With PET-OMAD-S (machine-learned potential), we obtain for C₅Ta₃Zr₂ [R-3m] a formation energy from the elements of -0.85 eV/atom.

Calculations on the (110) surface of AgPd₂Sb [Fm-3m] (11.4 Å film) with PBEsol yield a near-Fermi-level density of states (DOS, window half-width ≈ 0.2 eV) of 0.531 states/eV per atom.

With PBEsol, we obtain for a (110) slab of NbPd₂Zr₃ (about 10 Å thick ({110} on the underlying cubic axes), with Pt for the outermost Pd) a near-Fermi-level density of states (DOS, window half-width ≈ 0.2 eV) of 1.253 states/eV per atom.

Calculations on C substituting for O in La2BiO2 [I4/mmm] (1 in 10) with r2SCAN yield a substitution energy E_sub of 8.59 eV.

Calculations on Cd replacing Pd in PdTl₂ [I4/mcm] (1 in 8) with r2SCAN yield a lattice parameter a of 6.854 Å, a cell length c of 5.893 Å, a mean distance between the dopant and its 10 nearest neighbours of 3.020 Å and a relative change in volume per atom of 2.370 %.

With r2SCAN, we obtain for Ru replacing Ir (4-fold site) in B₂Ir₅Mg₂Mn [P4/mbm] (1 in 20) (remark: not the ground state) a near-Fermi-level density of states (DOS, window half-width ≈ 0.4 eV) of 0.385 states/eV per atom, a spin polarization near the Fermi level of 20.97 %, a cell spin magnetic moment of 13.21 μB and a maximum local spin moment of 3.459 μB.

Calculations on Au₂LaZn₂ [I4/mmm] with PBEsol yield a volume of 20.3 A^3/atom.

With HSE06, we obtain for Sn6Se5 [C2/m] a calculated band gap of 0.00 eV.

Calculations on the (001) surface of Au₈Rh [I4/mmm] (8.1 Å film) with MACE-MPA-0 (machine-learned potential) yield a surface energy σ of 1.01 J m-2.

With HSE06, we obtain for a neutral Te vacancy (site 1 of 4) in MgZn3S2Te2 [P3m1] (48-atom cell, from the pure elements) (remark: doubtful: it includes the strain energy of another functional's geometry) an E_form of 3.05 eV.

Calculations on FeSbSe [P2₁/c] with r2SCAN yield a formation energy from the elements of -0.15 eV/atom.

With r²SCAN+rVV10, we obtain for Mo replacing Ti (6-fold site) in AlN₂Ti₃ MAX phase (1 in 24) a substitution energy E_sub of 3.25 eV.

With HSE06, we obtain for the (010) surface of AuBaBi₂Pt [P2₁/m] (9.8 Å film) an E_vac − E_F of 3.71 eV.

Calculations on Al₅BaSc₄ [P4/mmm] with PBEsol yield a near-Fermi-level density of states (DOS, window half-width ≈ 0.2 eV) of 0.545 states/eV per atom, a modulus of rigidity (Hill average) of 26.28 GPa, a Hill-averaged Young's modulus of 69.28 GPa, an elastic constant C11 of 65.51 GPa, an elastic constant C12 of 61.95 GPa and an elastic constant C13 of 57.28 GPa.

Calculations on AgAu₃Sb₄Sn₄ [P-43m] with r2SCAN yield a volume of 26.2 A^3/atom.

With r²SCAN+D3(BJ), we obtain for an atomically thin sheet of AsNbO₄ [P-1] (2 layers) an electron effective mass m* of 4.04 m0.

Calculations on W replacing Ti (next to 1 Pd and 13 Ti) in PdTi₄ [I4/mmm] (1 in 20) with PBEsol yield a substitution energy E_sub of -0.29 eV.

Calculations on Ag4Sn [I4/m] with MS-PBEl yield a calculated band gap of 0.00 eV.

With PBEsol, we obtain for neutral Hf on the Rh site in HfIrMnRh [F-43m] (32-atom cell) an average outward displacement of the defect's nearest neighbors of 0.032 Å and a largest displacement of a host atom of 0.084 Å.

Calculations on Mg replacing In in InTi₂ [Cmcm] (1 in 12) with r2SCAN yield a lattice parameter a of 3.129 Å, a b-axis lattice constant of 14.56 Å, a cell length c of 4.844 Å, a mean distance between the dopant and its 12 nearest neighbours of 2.983 Å and a relative change in volume per atom of 0.010 %.

Calculations on Zr replacing Ca in ordered CaPd₂Ge₁.₅Si₀.₅ [C222] (1 in 6) with PBEsol yield a near-Fermi-level density of states (DOS, window half-width ≈ 0.4 eV) of 0.471 states/eV per atom.

Calculations on a neutral vacancy on the Pt sublattice (site 2 of 4) in InPt₉Ta₂ [P4/mmm] (24-atom cell) with r2SCAN yield a near-Fermi-level density of states (DOS, window half-width ≈ 0.4 eV) of 0.530 states/eV per atom.

Calculations on Cl substituting for P in Ti5SbP2 [I4/mcm] (25% Cl) with LAK yield a near-Fermi-level density of states (DOS, window half-width ≈ 0.4 eV) of 0.540 states/eV per atom.

Calculations on the (110) surface of CeAgCd2 [Fm-3m] (5.0 Å film) with MVS yield a near-Fermi-level density of states (DOS, window half-width ≈ 0.2 eV) of 0.439 states/eV per atom, a spin polarization near the Fermi level of 26.86 % and a maximum local spin moment of 1.128 μB.

Calculations on a sheet of Ga2SeS [R3m] (1 layer) with LDA (remark: doubtful: it includes the strain energy of another functional's geometry) yield a formation energy from the elements of -0.60 eV/atom.

Calculations on Pd substituting for Ir in Mo3Ir [Pm-3n] (1 in 8) with PBEsol yield a near-Fermi-level density of states (DOS, window half-width ≈ 0.4 eV) of 1.066 states/eV per atom.

Calculations on the neutral Br self-interstitial in As₄BrKO₆ [P6/mmm] (36-atom cell) with DD-RSH-CAM (remark: doubtful) yield a calculated largest E_g near the Fermi energy of 3.225 eV.

Calculations on the (10-10) surface of Au₂InSr [P6₃/mmc] (4.1 Å film) with PBEsol yield a surface energy σ of 0.93 J m-2.

With PBEsol, we obtain for Al₂BiSb [I-42d] a volume of 30.5 A^3/atom.

With PBEsol, we obtain for a neutral vacancy on the In sublattice (next to 4 As) in As₃In₄N [P-4m2] (32-atom cell, from the pure elements) (remark: doubtful) an E_form of 2.57 eV.

Calculations on the (311) surface of Cu3Au-type InPt₃ (6.0 Å film) with r2SCAN yield an E_vac − E_F of 4.92 eV.

Calculations on the (010) surface of ordered Sc₀.₆Ga₀.₄N [Immm] (8.9 Å film) with r2SCAN yield an electron affinity χ of 2.93 eV.